Simulation summary

Compound & Space group & Method & Remark & Highest Γ-point phonon frequency [cm-1] \\
\hline
CuGaTeSe & I2_12_12_1 & r2SCAN+rVV10 & without LO-TO splitting & 227 \\
Ba2SmInSe5 & Cmc2_1 & r2SCAN+rVV10 & without LO-TO splitting & 247 \\
SnVS3 & Pnma & r2SCAN+rVV10 & without LO-TO splitting & 373 \\
Na2MnGeO4 & Pc & r2SCAN+U & without LO-TO splitting & 757 \\